amorphous In-Ga-Zn-O (In:Ga:Zn = 3:1:2), O atom (neighbours Zn at 2.04 Å (which has 5 O), In at 2.10 Å (5 O), In at 2.18 Å (5 O), In at 2.28 Å (5 O); 2.36 Å from the defect) at an O vacancy (charge +2; the missing O was bonded to 4 In; nearest metals In at 2.3 Å, In at 2.4 Å, In at 2.5 Å, In at 2.6 Å and Ga at 3.5 Å), smeared by 1 eV, energy axis anchored to the peak position measured for ZnO / r2SCAN with half a core hole (remark: such values missed their lab check; a learned potential made the glass) / position of the 5th of 5 absorption peaks at the O K edge 545.4 eV
amorphous In-Ga-Zn-O (In:Ga:Zn = 1:4:1), O atom (neighbours Ga at 1.91 Å (which has 5 O), Ga at 2.02 Å (4 O), In at 2.32 Å (6 O), In at 2.35 Å (6 O); 1.75 Å from the defect) at an O vacancy (charge +2; the missing O was bonded to 3 Ga; nearest metals Ga at 1.6 Å, Ga at 2.3 Å, Ga at 3.0 Å, Ga at 3.2 Å and Ga at 3.3 Å), smeared by 1 eV, energy axis anchored to the peak position measured for ZnO / LAK with a full core hole on r2SCAN geometries (remark: such values missed their lab check; a learned potential made the glass; includes a lasting rearrangement of the glass) / position of the 5th of 5 absorption peaks at the O K edge 545.5 eV
amorphous In-Ga-Zn oxide (In:Ga:Zn = 1:3:6), O atom (neighbours Zn at 1.95 Å (which has 4 O), Zn at 1.99 Å (4 O), Zn at 2.01 Å (4 O), Zn at 2.11 Å (4 O)), defect-free, quenched sample 6, 1 eV broadening, energy scale calibrated to ZnO's measured peak / r2SCAN with a full core hole (remark: such values missed their lab check; a learned potential made the glass) / position of the 5th of 5 absorption peaks at the O K edge 546.6 eV
amorphous InGaZnO4 (cooled at 270 K/ps), O atom (neighbours Ga at 1.84 Å (which has 4 O), Zn at 2.02 Å (4 O), In at 2.03 Å (4 O); 3.01 Å from the defect) at an O vacancy (charge 0; the missing O was bonded to 1 In and 2 Zn; nearest metals Zn at 1.7 Å, Zn at 1.7 Å, In at 2.5 Å, Ga at 3.6 Å and Zn at 3.6 Å), 1 eV broadening, energy scale calibrated to ZnO's measured peak / LAK with a full core hole on r2SCAN geometries (remark: such values missed their lab check; a learned potential made the glass) / position of the 5th of 5 absorption peaks at the O K edge 545.6 eV
amorphous Ga-Zn-O with Ga:Zn = 2:1, O atom (neighbours Ga at 1.87 Å (which has 4 O), Ga at 1.87 Å (4 O), Zn at 1.92 Å (4 O); 3.9 Å from the defect) at an O vacancy (charge 0; the missing O was bonded to 3 Ga; nearest metals Ga at 1.4 Å, Ga at 2.2 Å, Ga at 2.8 Å, Zn at 3.3 Å and Ga at 3.3 Å), smeared by 1 eV, energy axis anchored to the peak position measured for ZnO / r2SCAN with half a core hole (remark: such values missed their lab check; a learned potential made the glass) / position of the 5th of 5 absorption peaks at the O K edge 544.4 eV
amorphous In-Ga-O with In:Ga = 3:1, O atom (neighbours Ga at 1.95 Å (which has 6 O), In at 2.00 Å (4 O), In at 2.08 Å (5 O)), melt-quench model no. 5, without defects, 1 eV smearing, energy calibration from the experimental ZnO peak position / r2SCAN with a full core hole (remark: such values missed their lab check; a learned potential made the glass) / position of the 5th of 5 absorption peaks at the O K edge 544.3 eV